crystal; symmetry; functional; remark; result
Cs₂I₂K₂O; I4/mmm; DFT (r2SCAN); -; calculated bandgap 1.93 eV
N₄Sc₃Zr; Cmmm; G₀W₀@r2SCAN; a lower bound; "quasihole lifetime at 2 eV from one-shot GW 32.9 fs; hot-hole inelastic mean free path λh at 2 eV from one-shot GW 14.5 nm"